Simulation summary

We ran r2SCAN+rVV10 on Sb2Te3 in R-3m (tetradymite structure, uniaxial tension along [0001], other stresses relaxed) and found that its gap between the layers (at 10% tensile strain) is 3.869 Å, its gap between the layers (at 12.5% tensile strain) is 4.122 Å and its gap between the layers (at 15% tensile strain) is 4.387 Å.